[r²SCAN on r²SCAN+rVV10 geometries] pristine copper (111) substrate, C atom (in C2H5S; bonded to 3 H and C) of the adsorbed product of the step EtSH → SEt* + H* (EtSH dissociates at a bond to H), coverage 1.14 per nm² (remark: the product may have lower forms): ground-state QTAIM charge of C = 0.01 e, Bader charge on C in the core-hole state, including the charge of the hole = -1.09 e, extra electrons in the adsorbate's Bader volumes with the core hole relative to the ground state (overestimate of charge transfer) = 0.44
[r²SCAN on r²SCAN+rVV10 geometries] 2H-MoS₂ (P63/mmc) containing 2.3×10²¹ cm⁻³ substitutional Ta_Mo defects (12.5% of Mo sites), bulk layered crystal, periodic array of neutral dopants, at the undoped r2SCAN+rVV10 lattice, no spin-orbit coupling (remark: not checked against measurements): VBM energy of the doped crystal relative to the pristine VBM, after alignment at the host cores = 0.231 eV, fraction of spectral weight preserved at the valence band edge = 91 %, projection of the VBM state onto Ta = 8.4 %, CBM shift upon doping, with host-core alignment = 0.100 eV, conduction-band-edge spectral weight after doping = 89 %, projection of the CBM state onto Ta = 1.3 %
[r²SCAN+rVV10] H₂O(ads) on clean Ti(0001), coverage 0.84 per nm², intact (remark: this method missed its lab check; the slab's magnetism is unchecked; the slab's magnetism is probably much exaggerated; at best metastable, as a reacted form is lower in r2SCAN+rVV10): adsorption energy (negative if bound) = -0.70 eV
[r²SCAN on r²SCAN+rVV10 geometries] (101) surface of α-cristobalite SiO₂ with a single-silanol density of 4.9 nm⁻², C atom (in C6H20HfN3O3Sn; bonded to 3 H and N; C-N 1.47 Å; one of 2 alike) of the adsorbed product of the step Sn-O-H* + Hf(NMe2)4 → Sn-O-Hf(NMe2)3* + HNMe2 (earlier: SnCl4 binds at O-H and loses Cl as HCl, then H2O replaces the grafted group's Cl with OH, releasing HCl (three times)), coverage 0.61 per nm² (remark: the product may have lower forms): ground-state QTAIM charge of C = 0.38 e, Bader charge on C in the core-hole state, including the charge of the hole = -0.76 e, extra electrons in the adsorbate's Bader volumes with the core hole relative to the ground state (overestimate of charge transfer) = 0.08, spread of initial-state C 1s binding-energy shifts over like sites (maximum minus minimum) = 0.17 eV
[r²SCAN+rVV10] clean (001) facet of m-HfO₂, etch step *HfBr2 + HBr(g) → *HfBr2-Br + H (on 1 O) (HBr splitting its H-Br bond; once the site has reacted with 2 HBr), 1.06 nm² cell (remark: other bonds change too; the product isn't quite the equation's; the surface is metastable, as it has a lower form): zero-point energy correction to the reaction energy, from separated reactants to product = 0.15 eV
[PBE0-D3(BJ)//ωB97X-D3(BJ)] appearance of F⁺ from gaseous SiF(OSiH₃) under electron impact (co-products: Si(OSiH₃) + 2 e⁻) (remark: not checked against measurements): thermochemical reaction threshold ΔE(0 K) = 23.77 eV
[r²SCAN-D4//ωB97X-D3(BJ)] the gas-phase ion-pair formation e⁻ + CF2Cl → CF2⁺ + Cl⁻ + e⁻ (remark: not checked against measurements): thermochemical reaction threshold ΔE(0 K) = 9.91 eV
[LC-ωPBE-D3(BJ)/SMD//B3LYP-D4] the aqueous cleavage of the Ge-O bond of Ge(OH)3-OSiH3 (a cluster model of SiGe's oxide) by acetic acid, 3 further explicit waters, etchant at 1 mol/L, an alternative to the lowest path found, associative path (remark: this method missed its lab check): Gibbs energy of activation at 25 °C taken as the largest increase from the reactants or any preceding minimum = 69.4 kJ mol⁻¹